When an O atom (bonded to 2 Ga and 1 Zn; 3.44 Å from the defect) at an O vacancy holding two H (charge 0; as two H on metals; the missing O was bonded to 1 In, 1 Ga and 1 Zn; nearest metals Ga at 1.7 Å, Zn at 1.8 Å, In at 2.7 Å, Zn at 2.8 Å and In at 3.5 Å) in reduced-density amorphous InGaZnO$_{4}$ (ρ = 5.24 g cm⁻³) is calculated with r²SCAN (remark: such values missed their lab check; a learned potential made the glass), the ¹⁷O NMR quadrupolar coupling parameter C_Q is 4.64 MHz and the η$_{Q}$ is 0.78.